DFT results

GGA-PBE gives HgK (space group P-1, no. 2) (+1.5% (001) biaxial strain) a DOS near E_F (about ±0.2 eV) of 0.466 states/eV per atom.
r²SCAN gives a sheet of ReWS3Se (on the lattice of NbWS3Se) a DOS near E_F (about ±0.2 eV) of 0.502 states/eV per atom.
PBE+D3(BJ) gives SnSbCl (space group P3m1, no. 156) (remark: doubtful) a DOS near E_F (about ±0.2 eV) of 0.237 states/eV per atom.
LAK predicts that ZrMoCo6 (space group Pmm2) has a DOS near E_F (about ±0.2 eV) of 0.933 states/eV per atom, a spin polarization P close to the Fermi level of -37.27 % and a max. atomic spin moment m_s of 1.601 μ_B.
GGA-PBE predicts that Pb2ZrNbO6 (space group Fm-3m) has a DOS near E_F (about ±0.2 eV) of 0.380 states/eV per atom.
revPBE predicts that TiLuTeO6 (space group P312, no. 149) has a DOS near E_F (about ±0.2 eV) of 0.494 states/eV per atom.
PW91 predicts that Al6TaTi (space group Cmmm, no. 65) has a DOS near E_F (about ±0.2 eV) of 0.288 states/eV per atom.
BLYP predicts that TaNbAsP (space group Imm2) has a DOS near E_F (about ±0.2 eV) of 0.153 states/eV per atom and an average band velocity magnitude at E_F of 3.341 10⁵ m/s.
LAK gives VNb (space group Cmmm, no. 65) (+2.4% (010) biaxial strain) a DOS near E_F (about ±0.2 eV) of 1.692 states/eV per atom, an average band velocity magnitude at E_F of 3.735 10⁵ m/s, an E_strain of 11.71 meV atom⁻¹ and a mean in-plane stress σ_∥ (positive = tensile) of 3.509 GPa.
LDA+SOC gives AlZnPdY (space group F-43m, no. 216) a DOS near E_F (about ±0.2 eV) of 0.429 states/eV per atom and an average band velocity magnitude at E_F of 5.904 10⁵ m/s.
GGA-PBEsol predicts that RuVZrSi2 (space group I-4m2, no. 119) has a DOS near E_F (about ±0.2 eV) of 0.984 states/eV per atom.
rev-vdW-DF2 predicts that TaSbCl (space group P3m1, no. 156) (remark: doubtful) has a DOS near E_F (about ±0.2 eV) of 0.421 states/eV per atom.
LDA predicts that L12 In3Sc has a DOS near E_F (about ±0.2 eV) of 0.485 states/eV per atom.
GGA-PBE predicts that Nb2TaC3 (space group Immm, no. 71) (-2.4% (100) biaxial strain) has a DOS near E_F (about ±0.2 eV) of 0.332 states/eV per atom, an E_strain of 27.24 meV atom⁻¹ and a mean in-plane stress σ_∥ (positive = tensile) of -16.66 GPa.
GGA-PBE gives CoRu (space group P2/m, no. 10) a DOS near E_F (about ±0.2 eV) of 1.474 states/eV per atom, a spin polarization P close to the Fermi level of -7.45 % and a max. atomic spin moment m_s of 1.161 μ_B.
GGA-PBE gives B1 tantalum(IV) carbide ([001] axis strained by +3%, remaining dimensions unchanged) a DOS near E_F (about ±0.2 eV) of 0.327 states/eV per atom, an average band velocity magnitude at E_F of 9.350 10⁵ m/s and an applied uniaxial stress (σ > 0 for tension) of 19.52 GPa.